DFT results

Formula  Space group  System  Functional  Remark  Electron work function [eV]
tetragonal Ta4Pt5Zn  #123  (101) facet, 5.6 Å slab  DFT-PBEsol  -  4.59
monoclinic Zr3Zn4In2  #12  (010) facet, 6.6 Å slab  DFT-PBEsol  -  4.49
LaCoGe3  I4mm  (100) surface, 8.6 Å film  DFT-PBEsol  -  4.06
hexagonal MoAs  #187  (11-20) facet, 10.0 Å slab  DFT-PBEsol  -  4.63
MgHfBi  -  thin (100)-oriented layer, film thickness ca. 11 Å, Miller indices {110} in the underlying tetragonal lattice, Al substitution at the outermost Mg positions  DFT (LDA)  -  4.12
monoclinic Sr5Ca2  #15  (100) facet, 9.1 Å slab  DFT-r2SCAN  -  2.51
rhombohedral Pt3B2  #167  (10-10) facet, 5.1 Å slab  DFT-HSE06  -  4.90
AgAuCuSn  -  thin (010)-oriented layer, slab thickness of about 9 Å, surface indexed in the ordered cell  DFT-PBEsol  -  4.58
hexagonal Ba3Ca  #187  (11-20) facet, 4.2 Å slab  vdW-DF3-opt2  doubtful: a label or description may not fit the structure that was computed  2.58
BaCaZn  C2/m  (010) surface, 4.4 Å film  DFT-PBEsol  -  2.52
hexagonal Fe3As  #194  (0001) facet, 6.3 Å slab  DFT-HSE06  -  4.40
tetragonal YFeSi  #129  (100) facet, 6.0 Å slab  DFT-PBEsol  -  3.33
orthorhombic SnSi3CGe3  #38  (010) facet, 8.2 Å slab  DFT-PBEsol  -  4.65
NbCu2  -  thin (110)-oriented layer, ≈10-Å-thick layer, film plane {100} in the underlying cubic frame, outermost Cu exchanged for Ag  DFT-PBEsol  -  4.67
NbV5W4  P4/mmm  (110) surface, 6.5 Å film  DFT-HSE06  -  4.96
Mg3RhAg2  -  thin (101)-oriented layer, slab thickness of about 9 Å, surface indexed in the ordered cell  MGGAC  -  3.83
orthorhombic WPt2  #63  (001) facet, 9.0 Å slab  MVS  -  5.24
orthorhombic Pt5Cu  #65  (010) facet, 11.6 Å slab  DFT-r2SCAN  -  5.68
cubic CaInF6  #225  (001) facet, 8.6 Å slab  DFT-PBEsol  -  9.79
trigonal Hf4CN3  #164  (10-10) facet, 10.9 Å slab  DFT-HSE06  -  3.39
rhombohedral Ti3CoS6  #148  (11-20) facet, 8.6 Å slab  DFT-r2SCAN  doubtful  5.40
Y5RuAg4  -  thin (101)-oriented layer, ~10 Å thick, indexed on the ordered crystal's axes, outermost Ag replaced by Zn  DFT-PBEsol  -  3.46
tetragonal TaNbC2  #141  (001) facet, 4.4 Å slab  vdW-DF  doubtful  3.14
Nb3WMo2  -  thin (001)-oriented layer, ≈14-Å-thick layer, film plane {110} in the underlying cubic frame, outermost Mo exchanged for Ta  DFT-PBEsol  -  4.73